Compound & Case & Theory & Remark & Result \\
\hline
H-covered Si(001)-(2×1) with unrebonded SB step edges, apart from the reacting sites & reaction CH3* + H* → CH4(g) (recombinative desorption) at two neighbouring atoms of a step's edge (Ge-CH3 and Ge-H), 4.73 nm² surface cell & transition-state theory on HSE06-D3(BJ)//r2SCAN+rVV10 with a ωB97M-V cluster correction & r2SCAN+rVV10 missed its lab check on barriers; a spin crossing wasn't calculated; a state with two lone dangling bonds may have a lower, spin-polarized form & log10 of the rate constant of crossing the barrier in s⁻¹ (400 °C) -7.6; log10 of the rate constant of crossing the barrier in s⁻¹ (600 °C) -2.9; log10 of the rate constant of crossing the barrier in s⁻¹ (800 °C) 0.1; log10 of the rate constant of crossing the barrier in s⁻¹ (1000 °C) 2.1 \\
silicon (100)-(2×1) with a single hydrogen on each dimer atom & etch step (*Si)2(*SiH)SiH + HF(g) + H2O(g) → (*Si)(*SiH)SiHF + *SiH + H2O(g) (HF breaking the Si-Si back bond, with H2O as the proton's relay), 1.18 nm² surface cell & transition-state theory on ωB97M-V//r2SCAN+rVV10 with a CCSD(T) cluster correction & r2SCAN+rVV10 missed its lab check on barriers & log10 of the rate constant of crossing the barrier in s⁻¹ (from the adsorbed state, 25 °C) -19.2; log10 of the rate constant of crossing the barrier in s⁻¹ (from the adsorbed state, 250 °C) -6.3; log10 of the rate constant of crossing the barrier in s⁻¹ (from the adsorbed state, 600 °C) 0.5 \\
amorphous SiO$_2$ with 4.1 OH/nm² & reaction O-H* + (O)2TaCl3* → (O)3TaCl2* + HCl (later ligand exchange; following O-H* + TaCl5 → O-TaCl4* + HCl and then O-H* + O-TaCl4* → (O)2TaCl3* + HCl; the grafted Ta is bonded to two O of the surface), 1.45 nm² surface cell & transition-state theory on rev-vdW-DF2//r2SCAN+rVV10 & r2SCAN+rVV10 missed its lab check on barriers; may be largely strain; one patch of a glass that a learned potential made & log10 of the rate constant of crossing the barrier in s⁻¹ (100 °C) -0.3; log10 of the rate constant of crossing the barrier in s⁻¹ (200 °C) 2.3; log10 of the rate constant of crossing the barrier in s⁻¹ (300 °C) 4.0; log10 of the rate constant of crossing the barrier in s⁻¹ (400 °C) 5.3 \\